First-principles data

We ran DFT-r2SCAN on a Ga atom (bonded to 4 O; 3.88 Å from the defect) at an O vacancy holding one H (charge -1; as H on metal; the missing O was bonded to 1 In and 2 Ga; nearest metals Ga at 1.9 Å, In at 2.0 Å, Ga at 2.4 Å, Ga at 3.4 Å and Ga at 3.6 Å) in amorphous oxide of In and Ga in the atomic ratio 1:5 (remark: such values missed their lab check; a learned potential made the glass; metals trap two of the electrons, and in HSE06 such forms are almost never as stable as charge +1) and found that its quadrupole coupling C_Q of ⁷¹Ga is 25.9 MHz and its field-gradient asymmetry η is 0.65.

We ran DFT (LDA) on Pca2₁ ZrO2 with 6.25% Ce on the cation sites ((111) film at 0% biaxial strain, one quasi-random Zr30Ce2O64 cell, uniform polarization reversal through the tetragonal structure) (remark: not checked against measurements) and found that its switching barrier is 29.0 meV per formula unit, its energy of the reversed state relative to the start, with the dopants left in place is 2.6 meV per formula unit and its spontaneous polarization (half the charge switched along c) is 53.2 μC/cm².

We ran CCSD(T)//ωB97X-D3(BJ) on the gas-phase dissociative ionization e⁻ + dmp → (CH3)2NCH2CH2⁺ (rearranged) + CH2 + 2 e⁻ (parent molecule: 3-dimethylaminopropyl radical) (remark: not checked against measurements) and found that its thermochemical threshold energy at 0 K is 8.86 eV.

When H2 adsorbed on AlN(0001), with NH2 on three in four of the top Al atoms and NH3 on the rest, carrying the product of N-H* + MoF6 → N-MoF5* + HF (1.00 nm² cell, gas at 10 Pa) is calculated with transition-state theory on optB88-vdW//r2SCAN+rVV10 (remark: not checked against measurements; the polar slab has an unscreened field; the precursor's own reaction is doubtful; the reference surface relaxed to a lower form), the log10 of the equilibrium fractional coverage by the intact molecule, ignoring reactions (250 °C) is -7.7.